| Crystal | Space group | System | experimental value | Theory | Remark | Result |
|---|---|---|---|---|---|---|
| BeTl2GeTe4 | I-42m | (001) surface, 9.8 Å film | - | HSE | - | calculated direct band gap 0.873 eV |
| Ti₂WCo₃AlGe₂ | Pm, monoclinic | - | - | optB88-vdW | doubtful: it includes the strain energy of another functional's geometry | enthalpy of formation -0.3 eV atom⁻¹ |
| Hf₄C₃O | Cmmm, orthorhombic | - | - | r²SCAN | - | a 6.554 Å; b 9.220 Å; lattice parameter c 3.260 Å |
| (010)-oriented TaPd₂ surface | Immm, orthorhombic | 3.8 Å film | - | rev-vdW-DF2 | - | D(E) averaged from about 0.2 eV below to about 0.2 eV above EF 1.096 states/eV per atom |
| Ca₃LaNi₈ | R3m, rhombohedral | neutral Ni vacancy (site 1 of 4), 36-atom cell | - | r²SCAN | - | D(E) averaged from about 0.4 eV below to about 0.4 eV above EF 0.752 states/eV per atom |
| wurtz-stannite Cu₂CdSiSe₄ | - | Nb on the Cd site, 1 in 4 | - | r2SCAN+D3(BJ)-ATM | - | total spin magnetic moment of the cell 1.005 Bohr magnetons; maximum site-projected spin moment 0.762 Bohr magnetons |
| Ca3SeC3 | P-6m2 | (11-20) surface, 8.1 Å film | - | r²SCAN | - | ionization potential (IP) 3.2 eV |
| CoPd₂PtSe₆ | R3̄, rhombohedral | - | - | rVV10 | - | D(E) averaged from about 0.4 eV below to about 0.4 eV above EF 0.586 states/eV per atom |
| AgSb₃ | R3̄m, rhombohedral | - | - | rMS-RPBEl | doubtful: it includes the strain energy of another functional's geometry | enthalpy of formation 0.1 eV atom⁻¹ |
| Fe2Pt2Pd5 | C2/m | - | - | r²SCAN | - | D(E) averaged from about 0.2 eV below to about 0.2 eV above EF 0.670 states/eV per atom; spin polarization near the Fermi level -37.82 %; maximum site-projected spin moment 3.407 Bohr magnetons |
| TaMo | I4/mmm, tetragonal | Ti on the Ta site (8-fold site), 1 in 16 | - | r²SCAN | - | D(E) averaged from about 0.4 eV below to about 0.4 eV above EF 0.686 states/eV per atom |
| (100)-oriented Mg₂Pd₂In₃ surface | C2/m, monoclinic | 13.7 Å film | - | MS1 | - | work function Φ 4.0 eV |
| KHBr2 | P63/mmc | (11-20) surface, 7.7 Å film | - | r2SCAN+rVV10 | - | EA 1.3 eV |
| AgNi₄Sn | F4̄3m, cubic | - | - | GAM | - | D(E) averaged from about 0.4 eV below to about 0.4 eV above EF 1.170 states/eV per atom |
| ordered In₀.₂₅Al₀.₇₅As₀.₂₅Sb₀.₇₅ | P1, triclinic | P on the As site, 1 in 4 | - | DSH | - | calculated largest gap near EF 0.980 eV; calculated energy gap between occupied and unoccupied states 0.980 eV |
| BaLaFeNbO₆ | I4̄, tetragonal | S on the O site (6-fold site), 1 in 24 | - | HSE | - | total spin magnetic moment of the cell 16 Bohr magnetons; maximum site-projected spin moment 3.592 Bohr magnetons |
| TiAu₈ | I4/mmm, tetragonal | Cu on the Au site (next to 11 Au and 1 Ti), 1 in 24 | - | HSE | - | D(E) averaged from about 0.4 eV below to about 0.4 eV above EF 0.478 states/eV per atom |
| Na₄Y₂ScInSe₈ | C2/m, monoclinic | - | - | PET-OMat-S (machine-learned potential) | - | polycrystalline shear modulus in the Voigt-Reuss-Hill approximation 22.61 GPa; polycrystalline Young's modulus (Hill) 56.67 GPa; highest Gamma-point phonon wavenumber of the calculated cell 233.9 cm⁻¹; ΔE_mix vs. P2/m Na₂YScSe₄ and P2/m Na₂YInSe₄ 4.400 meV/atom; ν (Hill average) 0.253; polycrystalline longitudinal sound velocity 3.957 km s⁻¹ |
| ZrGa₂Al₃ | - | thin (001)-oriented layer, about 12 Å thick (on the ordered crystal's own axes), with In for the outermost Al | - | HSE | - | calculated band gap 0.0 eV |
| (100)-oriented beta-PbO₂ surface | - | 12.5 Å film | bulk PbO2 (β, P42/mnm): optical gap 1.7 eV | r²SCAN | - | calculated band gap 0.4 eV |
| In₆AsSb₅ | P4mm, tetragonal | - | - | r²SCAN | - | a 5.615 Å; lattice parameter c 10.57 Å |
| PbFCl-type CaHCl | - | Na on the Ca site, 1 in 8 | - | HSE | doubtful | total spin magnetic moment of the cell 0.500 Bohr magnetons; maximum site-projected spin moment 0.077 Bohr magnetons |
| ordered W₁.₅Mo₁.₅Pt | P4mm, tetragonal | - | - | HSE | - | D(E) averaged from about 0.4 eV below to about 0.4 eV above EF 0.623 states/eV per atom |
| Cu | Fm-3m | - | - | r2SCAN+SOC | - | D(E) averaged from about 0.4 eV below to about 0.4 eV above EF 0.283 states/eV per atom |
| ScI₃ | R3̄, rhombohedral | - | formation enthalpy -552 kJ/mol, or -1.43 eV/atom (FeCl3 type, 298 K) | vdW-DF2 | doubtful: it includes the strain energy of another functional's geometry | enthalpy of formation -1.6 eV atom⁻¹ |
| Ca₄PdO₆ | R3̄c, rhombohedral | N on the O site, 1 in 24 | - | GGA-PBEsol | doubtful | calculated largest gap near EF 0.927 eV |
| (010)-oriented Ca₅ZnO₆ surface | C2/m, monoclinic | 14.9 Å film | - | r²SCAN | - | calculated direct band gap 2.393 eV |
| V₁₀Mn | C2/m, monoclinic | - | - | HSE | - | D(E) averaged from about 0.4 eV below to about 0.4 eV above EF 1.082 states/eV per atom |
| Pb₂SnSTe₂ | P3̄m1, trigonal | Se on the S site, 1 in 4 | - | HSE | doubtful: it includes the strain energy of another functional's geometry | substitution energy E_sub -0.2 eV |
| stannite Cu₂ZnSiS₄ | I4̄2m, tetragonal | Cl on the S site, 1 in 16 | - | r²SCAN | - | a 5.304 Å; lattice parameter c 10.45 Å; average distance from the impurity site to the 4 nearest atoms 2.785 Å; relative change in mean atomic volume 2.655 % |
| (100)-oriented Cd₃S₂Te surface | Imm2, orthorhombic | 4.3 Å film | - | GGA-PBEsol | - | ionization potential (IP) 5.8 eV |
| (100)-oriented Cu₂BSe₃ surface | Cmc2₁, orthorhombic | 11.0 Å film | - | BEEF-vdW | - | D(E) averaged from about 0.2 eV below to about 0.2 eV above EF 0.630 states/eV per atom |